Calculated properties

DFT-PBE gives intermetallic MnCoAlIn in Imma, #74 a density of states within about 0.4 eV of the Fermi level of 0.886 states/eV per atom, a spin polarisation near the Fermi level of -38.26 %, a largest spin moment on one atom of 2.588 μB and an energy of mixing from MnCoAl2 and MnCoIn2 in the P4/mmm structure of 109.3 meV/atom.
DFT-PBEsol predicts that Mo3Al2C in P4132 has a density of states within about 0.4 eV of the Fermi level of 0.657 states/eV per atom.
DFT-PBE gives nickeline (NiAs) in P63/mmc a density of states within about 0.4 eV of the Fermi level of 0.570 states/eV per atom.
DFT-PBEsol predicts that the cobalt ruthenium silicide CoRu₃Si₈ in Pm3̄m, #221 has a density of states within about 0.4 eV of the Fermi level of 0.483 states/eV per atom.